DFT results

Ga<sub>2</sub>Te<sub>5</sub> in I4/m, ε_[100] = +3%, uniaxial by PET-OMat-S+D3(BJ) (machine-learned potential) -> volume 31 Å³ per atom
ScTi4In5 in P4/mmm by MS0 -> magnetic moment 0.1 μB per atom
TiFe6Ge4Si2 in P6/mmm by HSE06 hybrid DFT -> magnetic moment 0.0 μB per atom
Ru2PtAl4 in R-3m by vdW-DF3-opt1 -> density of states within about 0.2 eV of the Fermi level 0.431 states/eV per atom